Simulation summary

| Crystal | Symmetry | Method | Result | observed |
|---|---|---|---|---|
| orthorhombic NaOH·H₂O | Pbca | r2SCAN+rVV10 shifted to the HSE06 gap | RI (long-wavelength limit) 1.47; electronic dielectric constant 2.16; index of refraction at 589 nm 1.48; zero-frequency electronic birefringence Δn(0) 0.037; birefringence at 589 nm 0.040; Abbe value 65 | - |
| monoclinic ScCeK₂Se₄ | P2/m | r2SCAN+rVV10 shifted to the HSE06 gap | RI (long-wavelength limit) 2.15; electronic dielectric constant 4.63; index of refraction at 589 nm 2.24; zero-frequency electronic birefringence Δn(0) 0.132; birefringence at 589 nm 0.166; photon energy at which the direct absorption coefficient reaches 1 μm⁻¹ 2.68 eV | - |
| monoclinic Fe₂(C₂O₄)(HPO₄)₂·4H₂O | P2₁/c | r2SCAN+U+rVV10 shifted to the HSE06 gap | RI (long-wavelength limit) 1.67; electronic dielectric constant 2.79; index of refraction at 589 nm 1.70; zero-frequency electronic birefringence Δn(0) 0.024; birefringence at 589 nm 0.024; Abbe value 28 | - |
| NaC2N3 | P21/c | r2SCAN shifted to the HSE06 gap | RI (long-wavelength limit) 1.81; electronic dielectric constant 3.28; index of refraction at 589 nm 1.86; zero-frequency electronic birefringence Δn(0) 0.410; birefringence at 589 nm 0.455; Abbe value 21 | refractive index 1.489 (single crystal, at 589 nm, middle principal value) |
| trigonal ErHoGeBr₂ | P3m1 | r2SCAN+rVV10 shifted to the HSE06 gap | RI (long-wavelength limit) 3.37; electronic dielectric constant 11.4; index of refraction at 589 nm 2.56; zero-frequency electronic birefringence Δn(0) 1.015; birefringence at 589 nm 0.625; photon energy at which the direct absorption coefficient reaches 1 μm⁻¹ 0.92 eV | - |
| monoclinic USc₂K₃Te₆ | C2/m | r2SCAN+rVV10 shifted to the HSE06 gap | RI (long-wavelength limit) 2.60; electronic dielectric constant 6.77; index of refraction at 589 nm 2.60; zero-frequency electronic birefringence Δn(0) 0.324; birefringence at 589 nm 0.206; photon energy at which the direct absorption coefficient reaches 1 μm⁻¹ 1.32 eV | - |
| Tl2CuI2F2 | P-1 | r2SCAN+rVV10 shifted to the HSE06 gap | RI (long-wavelength limit) 2.38; electronic dielectric constant 5.65; index of refraction at 589 nm 2.95; zero-frequency electronic birefringence Δn(0) 0.503; birefringence at 589 nm 1.443; photon energy at which the direct absorption coefficient reaches 1 μm⁻¹ 1.83 eV | - |
| Ba3Al2As4 | Pnma | r2SCAN+rVV10 shifted to the HSE06 gap | RI (long-wavelength limit) 2.92; electronic dielectric constant 8.53; index of refraction at 589 nm 3.43; zero-frequency electronic birefringence Δn(0) 0.092; birefringence at 589 nm 0.093; photon energy at which the direct absorption coefficient reaches 1 μm⁻¹ 1.92 eV | - |
| monoclinic NaSbS₂ | C2/c | r2SCAN shifted to the HSE06 gap | RI (long-wavelength limit) 2.70; electronic dielectric constant 7.29; index of refraction at 589 nm 3.13; zero-frequency electronic birefringence Δn(0) 0.453; birefringence at 589 nm 0.611; photon energy at which the direct absorption coefficient reaches 1 μm⁻¹ 1.88 eV | - |
| trigonal ScCsGeCl₆ | P312 | r2SCAN+rVV10 shifted to the HSE06 gap | RI (long-wavelength limit) 1.79; electronic dielectric constant 3.20; index of refraction at 589 nm 1.84; zero-frequency electronic birefringence Δn(0) 0.058; birefringence at 589 nm 0.075; Abbe value 21 | - |
| SrCa2Br6 | C2/m | r2SCAN+rVV10 shifted to the HSE06 gap | RI (long-wavelength limit) 1.76; electronic dielectric constant 3.10; index of refraction at 589 nm 1.79; zero-frequency electronic birefringence Δn(0) 0.031; birefringence at 589 nm 0.033; Abbe value 34 | - |
| tetragonal Al₂MgTe₄ | I4̄ | r2SCAN+rVV10 shifted to the HSE06 gap | RI (long-wavelength limit) 2.54; electronic dielectric constant 6.47; index of refraction at 589 nm 2.74; zero-frequency electronic birefringence Δn(0) 0.012; birefringence at 589 nm 0.025; Abbe value 10 | - |